Q: What does PET-OMAD-S (machine-learned potential) give for Cs2ZnCdAs2 [P-4m2]?
A: The average volume per atom is 29.0 Å³ per atom.

Task: estimate the r²SCAN result for InB4N5 [#8].
Answer: average volume per atom 7.4 Å³ per atom

Task: estimate the PBEsol result for Sr4Cu4BiSb3 [#44].
Answer: average volume per atom 25.6 Å³ per atom

Task: estimate the PBEsol result for Zr4Ir4Cu4Al3Ga [P-43m].
Answer: average volume per atom 15.3 Å³ per atom

Task: estimate the MACE-MPA-0 (machine-learned potential) result for Li2IrSi3 [#194].
Answer: average volume per atom 14.4 Å³ per atom

Q: What does PBEsol give for Sc3TiPd4 [Fmmm]?
A: The average volume per atom is 16.9 Å³ per atom.

Task: estimate the PBEsol result for CdHg2STe2 [#36].
Answer: average volume per atom 30.9 Å³ per atom

Task: estimate the HSE06 result for Ra2SrCd6As6 [#162].
Answer: average volume per atom 27.9 Å³ per atom

Task: estimate the PBEsol result for ordered Hf0.5Zr2.5Ru2 [#123].
Answer: average volume per atom 17.8 Å³ per atom

Q: What does r2SCAN+rVV10 give for Ga2Al3O8 [C2/m]?
A: The average volume per atom is 9.7 Å³ per atom.

Q: What does PET-OMat-S (machine-learned potential) give for Sc5SbTe4 [I4/m]?
A: The average volume per atom is 25.7 Å³ per atom.

Task: estimate the PBEsol result for Zr2FePd [P4/mmm].
Answer: average volume per atom 16.8 Å³ per atom

Task: estimate the r²SCAN result for In2Bi3Sb [#187].
Answer: average volume per atom 30.5 Å³ per atom

Task: estimate the r²SCAN result for Ti6FeCo [C2/m].
Answer: average volume per atom 14.8 Å³ per atom

Q: What does r²SCAN give for Nb4AlSiC2 [#187]?
A: The average volume per atom is 14.2 Å³ per atom.

Task: estimate the PET-OMat-S (machine-learned potential) result for V8Pt [#139].
Answer: average volume per atom 13.6 Å³ per atom

Task: estimate the PET-OMAD-S (machine-learned potential) result for ZnCd5S5Se [#3].
Answer: average volume per atom 24.2 Å³ per atom

Q: What does PBEsol give for MoFe4 [#2]?
A: The average volume per atom is 11.8 Å³ per atom.

Task: estimate the rev-vdW-DF2 result for In3TeF7 [#8].
Answer: average volume per atom 22.7 Å³ per atom

Task: estimate the r²SCAN result for MgCd2ZnTe2S2 [Cmm2].
Answer: average volume per atom 27.8 Å³ per atom

Task: estimate the MACE-MPA-0 (machine-learned potential) result for Cs4Ac3YTe8 [#12].
Answer: average volume per atom 45.2 Å³ per atom

Task: estimate the MACE-MPA-0 (machine-learned potential) result for Li2TlI3 [#115].
Answer: average volume per atom 35.7 Å³ per atom

Q: What does HSE06 give for Mg2HfZr3In2 [#69]?
A: The average volume per atom is 21.7 Å³ per atom.

Task: estimate the MACE-MPA-0 (machine-learned potential) result for TiVO4 [#109].
Answer: average volume per atom 10.5 Å³ per atom

Task: estimate the r²SCAN result for Sr2ZrSnO6 [P21/c].
Answer: average volume per atom 13.6 Å³ per atom

Q: What does LAK give for Li4Hf3TiRh4Pb4 [#215]?
A: The average volume per atom is 17.5 Å³ per atom.

Task: estimate the r²SCAN result for CaPtAs [#26].
Answer: average volume per atom 21.3 Å³ per atom

Task: estimate the r²SCAN result for RuIr3 [#166].
Answer: average volume per atom 14.1 Å³ per atom

Task: estimate the PET-OMat-S (machine-learned potential) result for CaNi2Cu4 [#139].
Answer: average volume per atom 13.7 Å³ per atom

Task: estimate the EAM (force field) result for Al2W5 [R-3m].
Answer: average volume per atom 16.5 Å³ per atom

Q: What does r²SCAN give for Hf2V3Mo2 [#12]?
A: The average volume per atom is 16.1 Å³ per atom.

Task: estimate the SOGGA11 result for BaSr3Cu2As2O2 [#6].
Answer: average volume per atom 23.6 Å³ per atom